Simulation summary

rock salt GaN with Be on 12.5% of the cation sites and Hf on 12.5% of the cation sites, stress-free, one quasi-random Ga36Be6Hf6N48 cell | r2SCAN+rVV10 | mean Bader charge of Ga 1.74 e | mean Bader charge of Hf 2.45 e | mean Bader charge of Be 1.73 e | mean Bader charge of N -1.82 e
polar orthorhombic (Pca21) Hf0.5Zr0.5O2 with Ga on 12.5% of the cation sites and compensating vacancies on 3.12% of the O sites, clamped to the polar phase's (111) plane at 0% biaxial strain, in its own lowest orientation, one quasi-random Hf14Zr14Ga4O62 cell | r2SCAN+rVV10 | mean Bader charge of Ga 2.00 e | mean Bader charge of Hf 2.72 e | mean Bader charge of Zr 2.68 e | mean Bader charge of O -1.35 e
calcium and tin co-doped zinc blende GaN, 8.33 at.% Ca and 8.33 at.% Sn on the cation sublattice, cell and ions relaxed to zero stress, single Ga40Ca4Sn4N48 SQS cell | r2SCAN+rVV10 | mean Bader charge of Ga 1.64 e | mean Bader charge of Sn 1.99 e | mean Bader charge of Ca 1.45 e | mean Bader charge of N -1.65 e
rock salt GaN with Mg on 16.7% of the cation sites and Ta on 8.33% of the cation sites, stress-free, one quasi-random Ga36Mg8Ta4N48 cell | r2SCAN+rVV10 | mean Bader charge of Ga 1.74 e | mean Bader charge of Ta 2.65 e | mean Bader charge of Mg 1.72 e | mean Bader charge of N -1.81 e
Mg-Si co-doped h-BN-like GaN (16.7% Mg, 16.7% Si of cation sites), constrained to be planar, film constrained in plane to the (0001) net of the wurtzite phase, equibiaxial strain +2%, alloy modeled by one Ga32Mg8Si8N48 SQS | r2SCAN+rVV10 | mean Bader charge of Ga 1.70 e | mean Bader charge of Mg 1.71 e | mean Bader charge of Si 3.13 e | mean Bader charge of N -1.94 e
layered hexagonal (held flat) GaN with Be on 12.5% of the cation sites and Si on 12.5% of the cation sites, stress-free, one quasi-random Ga36Be6Si6N48 cell | r2SCAN+rVV10 | mean Bader charge of Ga 1.70 e | mean Bader charge of Si 3.13 e | mean Bader charge of Be 1.74 e | mean Bader charge of N -1.88 e
zinc blende GaN with Mg on 8.33% of the cation sites and Sn on 8.33% of the cation sites, stress-free, one quasi-random Ga40Mg4Sn4N48 cell | r2SCAN+rVV10 | mean Bader charge of Ga 1.65 e | mean Bader charge of Sn 2.00 e | mean Bader charge of Mg 1.69 e | mean Bader charge of N -1.68 e
zinc blende GaN with Mg on 4.17% of the cation sites and Ta on 2.08% of the cation sites, stress-free, one quasi-random Ga45Mg2TaN48 cell | r2SCAN+rVV10 | mean Bader charge of Ga 1.65 e | mean Bader charge of Ta 2.50 e | mean Bader charge of Mg 1.69 e | mean Bader charge of N -1.67 e